First-principles data

RPBE//rev-vdW-DF2 run on HCO on CH2CHCHCH2-precovered Mo(110) (1.8 CH2CHCHCH2/nm²), 1.12 nm² cell (remark: the same calculation in rev-vdW-DF2 missed its lab check on clean surfaces; the layer has a lower arrangement that the search missed) finished: E_f [CH4(g)/H2O(g)/H2(g) reference] = 0.97 eV, change in E_ads with respect to the pristine surface (positive = less strongly bound) = 0.01 eV
HSE06 ΔSCF on r2SCAN geometries run on α-aluminum oxide [R-3c], zinc–zirconium complex (Zn_Al–Zr_Al), charge 0, atom: O with 2 Al at 1.84 Å, 1 Zr at 2.07 Å and 1 Zn at 2.30 Å, 2.1 Å from the defect (remark: such values missed their lab check) finished: O 1s core-level shift (CLS) referenced to the ideal bulk crystal = -0.43 eV
PBEsol on HSE06 geometries run on β-gallium(III) oxide [C2/m], lithium–nitrogen complex (Li_Ga–N_O), charge +2, spin 1/2, on the Ga site with 4 O at a mean 1.84 Å and the O site with 3 Ga at a mean 1.87 Å, about C1 symmetry, nucleus: Ga with 4 O at 1.83 to 1.88 Å, 5.49 Å from the atom with the most spin (remark: the isotropic part lacks core polarization) finished: isotropic hf interaction constant a of ⁶⁹Ga = 12.8 MHz, ⁶⁹Ga anisotropic hyperfine parameter b (A∥ = a + 2b) = 0.71 MHz
r2SCAN+rVV10 with HSE06 band edges run on orthorhombic antimony triselenide, selenium-site germanium, on the 4c site with 3 Sb neighbours at a mean 2.87 Å, in the growth that favours it most, with chemical potentials relative to the elements of 0 eV for Ge and -0.48 eV for Se (remark: not checked against measurements) finished: ΔE_f(q = +4) with the Fermi energy at the VBM = -1.05 eV, ΔE_f(q = +3) with the Fermi energy at the VBM = -0.29 eV, ΔE_f(q = +2) with the Fermi energy at the VBM = -0.07 eV, ΔE_f(q = +1) with the Fermi energy at the VBM = 0.83 eV, ΔE_f(q = 0) with the Fermi energy at the VBM = 1.11 eV, ΔE_f(q = -1) with the Fermi energy at the VBM = 2.26 eV